DFT results

cubic cobalt (Fm$\bar{3}$m), Mn-H pair (Mn on Co's site and interstitial H), 108-site supercell, pair separation 3.95 Å, 1 common host neighbor, H coordinated by 6 Co; RPBE on rescaled r2SCAN geometries (remark: not checked against measurements); E$_{bind}$ (> 0 attractive, < 0 repulsive): -0.003 eV
Zn2SnO4 (P4122) with Mo on 6.25% of the Zn sites (1.5×10²¹ cm⁻³), periodic array of neutral dopants, site beside 6 O, at the undoped r2SCAN lattice, no spin-orbit coupling; HSE06 on r2SCAN geometries (remark: not checked against measurements); impurity scattering potential for electrons (rms matrix element times cell volume) at q = 0.81 Å⁻¹ and 1.69 eV from the conduction band edge: 12 eV Å³
hydroxylated α-Al$_2$O$_3$(0001) termination with 15.3 μ-OH/nm², Cr atom (in C5CrO5; bonded to 5 C, and to O of the surface) of the adsorbed product of the step Cr(CO)6 → Cr(CO)5* + CO, surface coverage 0.73 nm⁻²; HSE06 ΔSCF on r2SCAN+rVV10 geometries (remark: not checked against measurements; the product may have lower forms; less sure for a transition metal in a compound); ΔBE(Cr 2p3/2) vs. gas-phase Cr(CO)$_6$ (reference Cr bonded to 6 C): -2.01 eV
single Co adatom at a close-packed step of Ag(100); RPBE (remark: the same calculation in r2SCAN+rVV10 missed its lab check on barriers); upper-terrace diffusion barrier (hopping): 0.564 eV; energy barrier for hops parallel to the step, at its lower edge: 0.368 eV; step-descent barrier by hopping, from the upper step edge: 0.685 eV; Ehrlich–Schwöbel barrier via hopping (saddle-point energy at the step minus that on the terrace): 0.157 eV; step-down diffusion barrier via atomic exchange, relative to the upper-edge site: 0.206 eV; Ehrlich-Schwoebel (ES) barrier, exchange mechanism, as descent saddle minus terrace saddle: -0.323 eV
organosilicate glass (SiCOH) in porous form (methyl:Si = 2:3, cell formula Si$_{27}$C$_{18}$O$_{45}$H$_{54}$), one NO molecule, most favorable site in one cell, center to nearest glass atom 3.07 Å before insertion, shortest contact after insertion 2.78 Å for O–H; PBE0-D3(BJ) on r2SCAN+rVV10 geometries (remark: not checked against measurements; the glass is a bond-switching model; the search can miss sites where the gas takes an electron or reacts); solution energy (relative to the free gas, negative if bound): -0.23 eV
the reaction HI* → H* + I* on Mo(110) precovered with 3.6 PF3 per nm², 1.12 nm² cell; optB88-vdW//rev-vdW-DF2 (remark: the same calculation in rev-vdW-DF2 missed its lab check on clean surfaces' barriers; the clean surface was searched harder than the layer; the saddle is mainly another motion than the bond's breaking; the clean surface's value is doubtful); transition-state energy relative to that on the clean surface, both referenced to the gas phase: -0.15 eV
pristine tungsten (110) substrate, C atom (in C5H13O2Si; bonded to 3 H and O; one of 2 alike) of reacted Si(nPr)(OMe)3 (split into C5H13O2Si (on W) and CH3O (on W)), surface coverage 0.67 nm⁻²; r2SCAN on r2SCAN+rVV10 geometries (remark: other products may be lower); net Bader charge of the carbon atom in the ground state: 0.42 e; Q$_{Bader}$ of C (final state, incl. core-hole charge): -0.64 e; Bader electron gain ΔN of the adsorbate in response to core ionization (overestimates the transferred charge): 0.54
Pca2₁ ZrO$_2$ with 12.5% Sc on cation sites, compensated by vacancies on 3.12% of O sites, biaxially strained (0%) (111) film, one Zr$_{28}$Sc$_4$O$_{62}$ special quasi-random supercell, monodomain state, direction 1 the long axis and direction 3 the polar axis, with P measured from fluorite; DFT (PBEsol) (remark: not checked against measurements); elastic tensor component C$_{44}$: 58 GPa; elastic tensor component C$_{55}$: 54 GPa; elastic tensor component C$_{66}$: 79 GPa
α-cristobalite SiO2(101) with 4.9 single silanols per nm², Sb atom (in C2H7NOSb; bonded to O and N, and to O of the surface) of the adsorbed product of the step O-Sb(NMe2)2* + H2O → O-Sb(NMe2)(OH)* + HNMe2 (earlier: Sb(NMe2)3 binds at O-H and loses NMe2 as HNMe2), coverage 0.61 per nm²; r2SCAN ΔSCF on r2SCAN+rVV10 geometries (remark: not checked against measurements; the product may have lower forms; less sure, as electrons probably drifted into a level that the hole pulls down); core-level Sb 3d5/2 binding-energy shift (relative to Sb bonded to 3 N in gaseous Sb(NMe2)3): 1.87 eV; final-state (screening) part of the Sb 3d5/2 shift (relative to Sb bonded to 3 N in gaseous Sb(NMe2)3): -0.22 eV
the reaction cyclo[C(CH2CH3)(SiH)CHCHCHCH]* → cyclo[C(CH2CH3)(Si)CHCHCHCH]* + H* on Co/Si-terminated CoSi2(110); rev-vdW-DF2 (remark: not checked against measurements); ΔE$_{rxn}$ (species adsorbed separately): -0.07 eV
am-InGaZnO$_4$, O atom (bonded to 2 In and 1 Ga; 3.50 Å from the defect) at an O vacancy holding one H (charge -1; as H on metal; the missing O was bonded to 3 In and 1 Zn; nearest metals In at 1.7 Å, Zn at 1.7 Å, In at 2.1 Å, In at 2.5 Å and Ga at 3.6 Å); LAK on r2SCAN geometries (remark: such values missed their lab check; a learned potential made the glass; it may ionize in a larger cell; metals trap two of the electrons, and in HSE06 such forms are almost never as stable as charge +1); C_Q (e²qQ/h) of ¹⁷O: 3.81 MHz
•Ga≡N3 defect near the interface of SiO$_2$ on polar-face GaN, 0.7 Å into the GaN from interface 1, the Ga face, (0001), of GaN against SiO2, total charge 0, reaction: Ga-H → bare Ga + H on a nearby anion; r2SCAN meta-GGA (remark: one path at one site in one model; more than one step, with one saddle converged; not checked against measurements); forward activation energy: 2.40 eV; E$_{TS}$ − E$_{FS}$: 0.51 eV
cubic gallium(III) arsenide (F$\bar{4}$3m), Fe on Ga's site at the perfect screw dislocation, Burgers vector 1/2⟨110⟩, line along ⟨110⟩, core structure: glide set, reconstructed with a double period, one defect per 16.0 Å of line; HSE06 on r2SCAN geometries (remark: not checked against measurements); thermodynamically stable defect charge state at the core, midgap Fermi level: -1 e; thermodynamically stable defect charge state in bulk, midgap Fermi level: -1 e; (+1/-1) transition level above the bulk valence band maximum for the defect at the dislocation core: 0.41 eV; ε(0/-1) − E$_{VBM}$ in the bulk: 0.36 eV
alpha-quartz germania, phosphorus-on-germanium substitution, overall spin moment 1 μB when the defect charge is 0, 0 μB when it is -1; DD-r2SCAN + one-dimensional multiphonon theory with HSE06 coupling (remark: one charge is never the lowest (negative U); such values missed their lab check badly, and real capture can be far faster); direct multiphonon electron capture cross-section at 300 K, charge state 0: 6.4e-15 cm²
MgZnO$_2$ (Pmc21) with 6.25% of the Zn sites occupied by Ce (1.3×10²¹ cm⁻³), long-range-ordered alloy, regularly spaced neutral dopants, constrained to the pristine r2SCAN cell, no SO coupling; TASK on r2SCAN geometries (remark: not checked against measurements); rigid-band E$_F$ − E$_{CBM}$ of the pure host at equal electron concentration: 1.021 eV; rigid-band DOS at E$_F$ of the host at the same n-type carrier concentration: 2.3e+21 per eV per cm³
tetragonal ditantalum silicide (I4/mcm); r2SCAN meta-GGA (remark: not checked against measurements); ballistic conductance per cross-sectional area of the bulk crystal for [100] transport at 300 K: 0.412 ×10¹⁵ S/m²
bare monoclinic-phase HfO$_2$ (001) substrate, surface Hf atom (bonded to 5 O, and to S of the adsorbate; 0.8 Å below the adsorbate-free surface's top heavy atom) beside intact adsorbed H2S, surface coverage 0.95 nm⁻²; HSE06 ΔSCF on r2SCAN+rVV10 geometries (remark: its lab check passed, but had no case like this; the surface is metastable, as it has a lower form; its calibration, in a metal, may not carry over; at best metastable, as a reacted form is lower; less sure for a transition metal in a compound); BE(Hf 4f7/2) relative to E$_{vac}$ of the surface prior to adsorption (single-line experimental calibration): 22.10 eV
acetic acid-assisted hydrolysis of the Si-N bond of SiF$_3$-N(SiH$_3$)$_2$ (a cluster model of silicon nitride) in aqueous solution, microsolvated by 3 extra waters, 1 mol/L etchant, associative route; ωB97M-V/C-PCM//B3LYP-D4 (remark: this method missed its lab check); ΔG$_{RC}$ relative to isolated reactants (T = 25 °C): 32.2 kJ/mol; free energy of the Si–O bond-forming transition state TS1 relative to the isolated reactants at 25 °C: 43.5 kJ/mol; G(first intermediate, adduct) − G(separated reactants) at 25 °C: 13.9 kJ/mol; second-intermediate free energy referenced to the free reactants (adduct, 25 °C): 22.0 kJ/mol; ΔG‡ for H transfer via TS3 measured from the separated reactants at 25 °C: 34.3 kJ/mol; relative Gibbs energy of intermediate 3 (adduct, 25 °C, separated reactants = 0): 18.6 kJ/mol
O_i near the o-Hf$_{0.5}$Zr$_{0.5}$O$_2$(100)/a-SiO$_2$ interface, 0.8 Å into amorphous SiO$_2$ from interface 2, bonded to 1 O + 1 Si at charge +2 and to 1 Hf + 2 Si at charge -2; r2SCAN meta-GGA (remark: one site in one model; shallow levels aren't counted; includes a wider rearrangement of the stack; its rebonding leaves an atom further out short of a bond); stable charge state with the Fermi level at the VBM of orthorhombic Hf$_{0.5}$Zr$_{0.5}$O$_2$: 2 e; favoured charge state with the Fermi level at the conduction band edge of orthorhombic Hf$_{0.5}$Zr$_{0.5}$O$_2$: -2 e
tetragonal AlInP$_2$ (P$\bar{4}$m2), boron-on-aluminum substitution; DD-RSH-CAM; sole stable charge state: 0.00 e
cubic nickel monoaluminide (Pm$\bar{3}$m), Si-O pair (Si on Al's site and O off-centre on a vacant Ni site), CsCl structure type, 108-site cell, separated by 3.79 Å (4.75 Å between the unrelaxed lattice sites), 1 common host neighbour(s), O with 4 Al and 1 Ni neighbours; RPBE on rescaled r2SCAN geometries (remark: not checked against measurements; may include binding to the vacancy beside O); E$_{bind}$ (> 0 attractive, < 0 repulsive): 0.057 eV
isolated Cu adatom on Nb(100); r2SCAN+rVV10; d$_{min}$(adatom–Nb) at the saddle point of the lowest-energy hopping path: 2.56 Å; transition-state height above the clean surface's topmost atom, for the lowest-barrier hop: 2.12 Å; Bader charge at the transition state of the lowest-barrier hop: -0.52 e; abs(μ$_{spin}$) on the adatom (Hirshfeld, easiest-hop saddle): 0.00 Bohr magnetons
hexagonal osmium (P6$_3$/mmc), vacancy-assisted rhodium migration, on the Os sublattice, in a pair with one Os vacancy; r2SCAN meta-GGA; Bader charge of Rh in the lowest-energy configuration: -0.13 e; magnetic moment of Rh in the lowest-energy state: 0 Bohr magnetons; defect-induced volume change upon relaxation, lowest-energy state: -4.4 Å³; nearest rhodium-osmium separation in the lowest-energy state: 2.67 Å
pristine tantalum (110) substrate, C atom (in C10H8Mg; bonded to H and 2 C, and to Ta of the surface; one of 2 alike) of reacted MgCp2 (split into C10H8Mg (on Ta) and 2 × H (on Ta)), surface coverage 0.81 nm⁻²; PBEsol ΔSCF on r2SCAN+rVV10 geometries (remark: its lab check passed, but had no case like this; other products may be lower); E$_B$(C 1s) (E$_F$ = 0, calibrated to one experimental line): 284.03 eV
GaN (P63mc), interstitial H at the threading edge (a-type) dislocation, Burgers vector 1/3⟨11-20⟩, line along [0001], glide plane (1-100), core structure: 8 ring, one defect per 10.4 Å of line; HSE06 on r2SCAN geometries (remark: not checked against measurements); thermodynamically stable defect charge state at the core, midgap Fermi level: 1 e; thermodynamically stable defect charge state in bulk, midgap Fermi level: 1 e; (+1/0) transition level above the bulk valence band maximum for the defect at the dislocation core: 2.06 eV; (0/-1) transition level above the bulk valence band maximum for the defect at the dislocation core: 2.18 eV; ε(+1/-1) − E$_{VBM}$ in the bulk: 2.83 eV
aqueous cleavage of the Si-Ge bond of Si(OH)2-Ge on an edge of a ten-atom cage cut from silicon and capped with H, as on a (100) face, with Si elsewhere (a cluster model of SiGe) by HF2⁻, microsolvated by 3 extra waters, 1 mol/L etchant, associative route; LC-ωPBE-D3(BJ)/SMD//B3LYP-D4 (remark: this method missed its lab check; the change with temperature is unreliable; ωB97M-V's barriers for Ge and SiGe are far above those from measured etch rates); log10 of the per-bond transition state theory rate in s⁻¹ at 80 °C in 1 M etchant: 3.5
the aqueous equilibrium [Mn(CH2N5)(H2O)5]⁺ + CH2N5⁻ ⇌ [Mn(CH2N5)2(H2O)4] + H2O, ligand, in any protonation state: 5-aminotetrazolate; PBE0-D3(BJ)/SMD//B3LYP-D4 with 12 explicit outer waters (remark: the same calculation in ωB97M-V/SMD missed its lab check; the method's mean absolute error on like measurements is 3.3 log units); log10 of the stability constant at 25 °C: 1.7
A-type lanthana, nitrogen-on-oxygen substitution, overall spin moment 0 μB when the defect charge is +5, 1 μB when it is +4; HISS + one-dimensional multiphonon theory with HSE06 coupling (remark: an unsure charge correction; the host also self-traps holes; the repulsion is overstated; such values missed their lab check badly, and real capture can be far faster); σ$_p$(T = 300 K) for direct multiphonon capture of a hole at a defect of charge +4: 1.1e-22 cm²
interstitial Pt atom in organosilicate glass (SiCOH) with 25% CH$_2$ bridges, defect charge 0, energetically preferred site of each cell, arithmetic mean over cells; r2SCAN meta-GGA (remark: not checked against measurements; the glass is a bond-switching model); incorporation energy with respect to bulk Pt: 2.25 eV; dissolution energy with respect to a free Pt atom: -3.41 eV
4H-silicon carbide (P6$_3$mc), boron-on-carbon substitution paired with a silicon-on-carbon antisite, most stable geometry for each charge state; DD-r2SCAN (remark: not checked against measurements); algebraically smallest eigenvalue of P$_{ij}$, the elastic dipole tensor, in the +1 charge state with E$_F$ at the valence-band edge (positive if the crystal expands): 3.8 eV; middle eigenvalue of the elastic dipole tensor, charge state +1, E$_F$ at the valence band maximum (positive for lattice expansion): 33.8 eV; largest principal value of the elastic dipole tensor in charge state +1 with the Fermi level at the VBM (positive for lattice expansion): 37.8 eV
gas-phase dissociative electron attachment e⁻ + Mo(CO)5(py) → Mo(CO)4(py)⁻ + CO, py: pyridine; ωB97M-V//ωB97X-D3(BJ) (remark: not checked against measurements); 0 K thermochemical threshold energy: 0.50 eV
amorphous Ga-Zn oxide (Ga:Zn = 5:1), O atom (bonded to 2 Ga and 1 Zn at 1.82 to 2.03 Å), defect-free, quenched sample 8; r2SCAN with semicore states (remark: such values missed their lab check; a learned potential made the glass); C_Q (e²qQ/h) of ¹⁷O: 5.78 MHz